Calculated properties

Within r2SCAN, the Ti_Cu + B_i defect complex in Cu (copper) (Fm$\bar{3}$m) (cell with 108 lattice sites, defect–defect distance 2.14 Å, 4 bridging host atoms, B 5-fold coordinated to Cu) is found to have a nearest B–Cu separation of 1.90 Å.